Calculated properties

- hydroxyl-covered (0001) face of alpha-Al2O3 with 15.3 bridged OH groups/nm², band of the bend of OH bonded to two Al (the 4th highest in wavenumber of 4 such; one mode per cell) at the reacting site before the step O-H* + SiMe3Cl → O-SiMe3* + HCl, lateral cell size 1.4 nm²: r²SCAN+rVV10 (remark: such values missed their lab check in r2SCAN+rVV10; less sure, as it couples to atoms that were held) wave number (harmonic) 764 cm-1, ω_harm (D in place of H) 610 cm-1